[r²SCAN] HfPt6Sc [P4/mmm, no. 123] (remark: metallic, and in good metals electrons carry most of the heat): bulk-to-shear modulus ratio = 2.21, longitudinal acoustic velocity = 4.54 km/s, transverse sound velocity = 2.41 km/s, vm = 2.70 km/s, Debye temp. = 319 K, glass limit of κ_lat = 0.82 W m⁻¹ K⁻¹
[r²SCAN+rVV10] Ac6S12U [R-3, no. 148]: average net Bader charge per Ac atom = 2.10 e, average net Bader charge per U atom = 2.23 e, average net Bader charge per S atom = -1.24 e
[r²SCAN+rVV10] ordered K2AuSb0.5As0.5 [Amm2, no. 38]: average net Bader charge per K atom = 0.75 e, average net Bader charge per Au atom = -0.63 e, average net Bader charge per Sb atom = -0.82 e, average net Bader charge per As atom = -0.94 e
[r²SCAN+U] Ti3O5F [P-1]: bandgap pressure coefficient αP = -18.8 meV/GPa, calculated slope of Eg versus the natural logarithm of volume = 3.21 eV, calculated direct-gap volume deformation potential aV = 3.47 eV, logarithmic volume derivative of the magnetic moment = 0.04, hydrostatic bulk modulus = 171 GPa
[r²SCAN+rVV10] C13H13ClN2O [P-1, no. 2]: hole mass 19° off the ab-plane normal = 3.4 m0, hole band mass in a direction inclined at 18° to [100] = 5.7 m0, hole mass 17° off the (010) normal = 13 m0
[HSE06] CoGaO4Yb [R3m, no. 160]: calculated energy gap = 3.1 eV
[r²SCAN] Ag3Zn2 [Fdd2]: Ag 4d projected DOS at the Fermi level (states/eV per Ag atom) = 0.028, Zn 3d projected DOS at the Fermi level (states/eV per Zn atom) = 0.004
[r²SCAN] CrSb2Zr5 [I4/mcm, no. 140]: plasma frequency ωp = 2.21 eV, √⟨v_F²⟩ = 2.31 ×10⁵ m/s, product of electrical resistivity ρ and carrier mean free path λ = 25.8 ×10⁻¹⁶ Ω m², smallest principal plasma frequency = 1.63 eV, largest intraband plasma frequency = 3.05 eV, ρ0λ along the best axis = 14.9 ×10⁻¹⁶ Ω m²
[r²SCAN+rVV10] AgSn3Se6 [R3]: bulk modulus = 50 GPa
[r²SCAN] CaHfNa2O4 [P2/m, no. 10]: electron effective mass for density of states calculations = 1.3 m0, 300 K effective density of conduction-band states NC = 3.9e+19 per cm³, spacing of the two lowest CBs = 0.54 eV, hole eff. mass = 1.6 m0, mh* (DOS) = 2.6 m0, hole effective density of states (Nv) at 300 K = 1.1e+20 per cm³
[r²SCAN] CrGa2Hf [Pnma, no. 62]: Bader volume averaged over Hf sites = 15.5 Å³, Bader volume averaged over Cr sites = 12.9 Å³, Bader volume averaged over Ga sites = 18.6 Å³
[r²SCAN] HSSm [P-6m2, no. 187]: in-plane (ab) electron effective mass = 0.26 m0, electron effective mass me* along the c direction = 0.50 m0
[r²SCAN] Ga9Pt2Y3 [Immm, no. 71]: 400–700 nm absorption cross section per volume of a sphere in water in the small-particle limit = 12 μm²/μm³, 700–1350 nm absorption cross section per volume of a sphere in water in the small-particle limit = 4.3 μm²/μm³
[r²SCAN] lithium gadolinium borate (Li6Gd(BO3)3) [P2_1/c, no. 14]: number of 2p electrons per oxygen atom in filled states = 5.1, centroid of the occupied O 2p PDOS (E_VBM = 0) = -2.56 eV
[r²SCAN] Sc6Si2SbSe3 [C2/m]: E_f = -1.4 eV per atom
[r²SCAN+rVV10] Rb6SnBr8 [R-3], 119Sn Mössbauer spectrum: Sn IS vs. CaSnO3 or SnO2 = 4.22 mm/s, nuclear quadrupole splitting of Sn = -0.06 mm/s, main component Vzz of the EFG tensor at Sn = 0.68 ×10²¹ V/m², quadrupole asymmetry parameter for tin = 0.00